Simulation summary

B20 MnSi in P213
functional: DFT-PBEsol
electronic DOS in a window of about ±0.2 eV centered on the Fermi energy: 0.673 states/eV per atom
DOS spin polarization near E<sub>F</sub>: -38.55 %
largest local spin magnetic moment μ<sub>spin</sub>: 0.924 Bohr magnetons
experiment: ordered moment = 0.4 μB (cubic B20, for Mn, helimagnetic ordered state)

Re<sub>2</sub>TaTi in Pmmm, no. 47, (010) in-plane biaxial strain of +2%
functional: revPBE
electronic DOS in a window of about ±0.2 eV centered on the Fermi energy: 0.508 states/eV per atom

Sn<sub>2</sub>O in I4<sub>1</sub>/amd, no. 141
functional: PBE+D3(BJ)
electronic DOS in a window of about ±0.2 eV centered on the Fermi energy: 0.245 states/eV per atom

In2O in Pn-3m
functional: DFT-PBE
electronic DOS in a window of about ±0.2 eV centered on the Fermi energy: 0.545 states/eV per atom

TiNaNBr in R3m, no. 160
functional: revPBE
remark: doubtful
electronic DOS in a window of about ±0.2 eV centered on the Fermi energy: 0.294 states/eV per atom
DOS spin polarization near E<sub>F</sub>: 95.22 %

Ni<sub>4</sub>CoY in Cmmm, no. 65
functional: DFT-r2SCAN
electronic DOS in a window of about ±0.2 eV centered on the Fermi energy: 0.687 states/eV per atom
DOS spin polarization near E<sub>F</sub>: -56.05 %
largest local spin magnetic moment μ<sub>spin</sub>: 1.822 Bohr magnetons

CsCl-type AlSc, (111) in-plane biaxial strain of +1.5%
functional: DFT-PBE
electronic DOS in a window of about ±0.2 eV centered on the Fermi energy: 0.449 states/eV per atom
average v<sub>F</sub>: 4.513 10⁵ m/s
energy relative to the unstrained structure: 5.323 meV atom⁻¹
mean in-plane stress σ<sub>∥</sub> (positive = tensile): 2.808 GPa

TiZrSi<sub>2</sub> in Pmmn, no. 59, in the ZrTiGe<sub>2</sub> lattice
functional: SCAN
electronic DOS in a window of about ±0.2 eV centered on the Fermi energy: 0.403 states/eV per atom

VInSr<sub>2</sub>O<sub>6</sub> in P4/mmm, no. 123
functional: DFT-r2SCAN
electronic DOS in a window of about ±0.2 eV centered on the Fermi energy: 0.076 states/eV per atom

Al<sub>4</sub>NiCoRu<sub>2</sub> in R-3m, no. 166, [0001] axis strained uniaxially by +2.4%
functional: DFT-PBEsol
electronic DOS in a window of about ±0.2 eV centered on the Fermi energy: 0.224 states/eV per atom

Al<sub>2</sub>Ti<sub>5</sub>C<sub>3</sub> in R-3m, no. 166, (0001) in-plane biaxial strain of +3%
functional: revTPSS
electronic DOS in a window of about ±0.2 eV centered on the Fermi energy: 0.314 states/eV per atom

Ga<sub>2</sub>NP in R3m, no. 160
functional: optB88-vdW
electronic DOS in a window of about ±0.2 eV centered on the Fermi energy: 0.080 states/eV per atom

Ni4AgCuSn2 in R-3m, -0.8% biaxial strain in the (0001) plane
functional: DFT-PBE
electronic DOS in a window of about ±0.2 eV centered on the Fermi energy: 0.547 states/eV per atom
energy relative to the unstrained structure: 1.487 meV atom⁻¹
mean in-plane stress σ<sub>∥</sub> (positive = tensile): -2.179 GPa

FeCo3PtNi3 in P-4m2, +0.8% uniaxial strain along [001]
functional: DFT-PBEsol
electronic DOS in a window of about ±0.2 eV centered on the Fermi energy: 1.036 states/eV per atom
DOS spin polarization near E<sub>F</sub>: -62.72 %
largest local spin magnetic moment μ<sub>spin</sub>: 2.672 Bohr magnetons
energy relative to the unstrained structure: 0.437 meV atom⁻¹
uniaxial stress (+ tensile, − compressive): 1.429 GPa

tantalum carbide (TaC) in P6<sub>3</sub>/mmc, no. 194
functional: DFT (LDA)
electronic DOS in a window of about ±0.2 eV centered on the Fermi energy: 0.412 states/eV per atom
average v<sub>F</sub>: 6.476 10⁵ m/s

Ta<sub>2</sub>SiGe in Pmm2, no. 25, [010] axis strained uniaxially by +1%
functional: DFT-PBEsol
electronic DOS in a window of about ±0.2 eV centered on the Fermi energy: 0.356 states/eV per atom
average v<sub>F</sub>: 7.080 10⁵ m/s
energy relative to the unstrained structure: 0.941 meV atom⁻¹
uniaxial stress (+ tensile, − compressive): 1.948 GPa

NbTaCN in P4/mmm, no. 123, (100) in-plane biaxial strain of -2.4%
functional: DFT-PBEsol
electronic DOS in a window of about ±0.2 eV centered on the Fermi energy: 0.383 states/eV per atom
average v<sub>F</sub>: 8.873 10⁵ m/s
energy relative to the unstrained structure: 25.92 meV atom⁻¹
mean in-plane stress σ<sub>∥</sub> (positive = tensile): -16.14 GPa

Bi<sub>2</sub>GaTl in P4/mmm, no. 123, (001) in-plane biaxial strain of -1%
functional: DFT-PBEsol
remark: doubtful
electronic DOS in a window of about ±0.2 eV centered on the Fermi energy: 0.457 states/eV per atom
average v<sub>F</sub>: 6.364 10⁵ m/s
energy relative to the unstrained structure: 1.048 meV atom⁻¹

corundum vanadium sesquioxide, in the Cr<sub>2</sub>O<sub>3</sub> lattice
functional: DFT (LDA)
electronic DOS in a window of about ±0.2 eV centered on the Fermi energy: 0.904 states/eV per atom
largest local spin magnetic moment μ<sub>spin</sub>: 0.330 Bohr magnetons
experiment: unstrained V2O3 (R-3c): ordered moment = 1.2 μB (for V)

Ta4VC5 in I4/mmm, +1% uniaxial strain along [100]
functional: DFT-PBE
electronic DOS in a window of about ±0.2 eV centered on the Fermi energy: 0.423 states/eV per atom
energy relative to the unstrained structure: 1.604 meV atom⁻¹
uniaxial stress (+ tensile, − compressive): 4.884 GPa

TlZnGe in P6<sub>3</sub>mc, no. 186
functional: DFT-PBEsol
electronic DOS in a window of about ±0.2 eV centered on the Fermi energy: 0.419 states/eV per atom

silicon carbide (SiC) in Pmma, no. 51
functional: DFT-r2SCAN
electronic DOS in a window of about ±0.2 eV centered on the Fermi energy: 0.197 states/eV per atom
average v<sub>F</sub>: 8.152 10⁵ m/s

Ga<sub>3</sub>W in I4/mmm, no. 139
functional: DFT-PBEsol
electronic DOS in a window of about ±0.2 eV centered on the Fermi energy: 0.727 states/eV per atom
average v<sub>F</sub>: 3.525 10⁵ m/s

PbHgBa in C2/m, no. 12, (001) in-plane biaxial strain of +4.5%
functional: DFT-r2SCAN
remark: doubtful
electronic DOS in a window of about ±0.2 eV centered on the Fermi energy: 0.230 states/eV per atom

NbTi<sub>2</sub>CN<sub>2</sub> in P-3m1, no. 164, (0001) biaxial strain, ε<sub>∥</sub> = -4.5%, ε<sub>⊥</sub> = 0
functional: DFT-PBE
remark: doubtful: the k-mesh, or the interpolation on it, may be too coarse
electronic DOS in a window of about ±0.2 eV centered on the Fermi energy: 0.337 states/eV per atom

Hg<sub>2</sub>SeTe in R-3m, no. 166, P = 1 GPa
functional: revPBE
electronic DOS in a window of about ±0.2 eV centered on the Fermi energy: 0.586 states/eV per atom
average v<sub>F</sub>: 6.168 10⁵ m/s

TaZrYLu in Pmm2, no. 25
functional: DFT-r2SCAN
electronic DOS in a window of about ±0.2 eV centered on the Fermi energy: 0.963 states/eV per atom
average v<sub>F</sub>: 2.617 10⁵ m/s

Ni<sub>4</sub>PdPtFe<sub>2</sub> in Pmmm, no. 47, in the Fe<sub>2</sub>CoPdNi<sub>4</sub> lattice
functional: DFT-PBEsol
electronic DOS in a window of about ±0.2 eV centered on the Fermi energy: 0.791 states/eV per atom
DOS spin polarization near E<sub>F</sub>: -60.50 %
largest local spin magnetic moment μ<sub>spin</sub>: 2.871 Bohr magnetons

CuTi in R-3m, no. 166, in the TiAl lattice
functional: DFT (LDA)
electronic DOS in a window of about ±0.2 eV centered on the Fermi energy: 1.497 states/eV per atom

Hg<sub>2</sub>Pr in P6/mmm, no. 191
functional: DFT-r2SCAN
remark: not the ground state; doubtful
electronic DOS in a window of about ±0.2 eV centered on the Fermi energy: 1.311 states/eV per atom
average v<sub>F</sub>: 2.303 10⁵ m/s
DOS spin polarization near E<sub>F</sub>: 67.33 %

VTiO<sub>4</sub>, 2D sheet, +0.75% in-plane uniaxial strain perpendicular to the shortest lattice vector
functional: WC
electronic DOS in a window of about ±0.2 eV centered on the Fermi energy: 0.530 states/eV per atom
DOS spin polarization near E<sub>F</sub>: 99.98 %
largest local spin magnetic moment μ<sub>spin</sub>: 0.770 Bohr magnetons

Tl<sub>3</sub>Ge in P6<sub>3</sub>/mmc, no. 194
functional: DFT-PBEsol
remark: doubtful
electronic DOS in a window of about ±0.2 eV centered on the Fermi energy: 0.564 states/eV per atom